Computed values

## Ti:HfO2 in the antipolar Pbca phase, 6.25 cation% Ti, coherent with the (001) plane of the polar phase at +2% biaxial strain, in its own most stable orientation, one SQS supercell (Hf30Ti2O64)
r²SCAN+rVV10 results
remark: not checked against measurements
shortest edge of the pseudocubic cell: 4.898 Å
middle edge of the pseudocubic cell: 5.098 Å
longest edge of the pseudocubic cell: 5.326 Å

## (Ba, Nb):HfO2, antipolar orthorhombic Pbca, Ba/(all cations) = 3.12%, Nb/(all cations) = 6.25%, no applied stress, one SQS realization with cell contents Hf29Nb2BaO64
r²SCAN+rVV10 results
remark: not checked against measurements
shortest edge of the pseudocubic cell: 5.008 Å
middle edge of the pseudocubic cell: 5.069 Å
longest edge of the pseudocubic cell: 5.236 Å